Computed values

| Compound | Space group | Case | Functional | Remark | Result |
|---|---|---|---|---|---|
| NiSi (nickel monosilicide) | Pnma | MnP-type (b shortest, c longest axis), in volumetric tension | r2SCAN | not checked against measurements; approximate; only a few wavevectors were tested | true stress at the first instability (an elastic one) 23.5 GPa; engineering mean linear strain at the first instability 7.9 % |
| NbAl₃ (niobium trialuminide) | I4/mmm | D022 structure, uniaxial tension along [001] at a constant hydrostatic pressure of 8 GPa, all other stress components relaxed, stress and strain measured from the hydrostatic state | r2SCAN | not checked against measurements; approximate; only a few wavevectors were tested | true stress at the first instability (by a soft phonon) 37.2 GPa; engineering tensile strain at the first instability 17.5 % |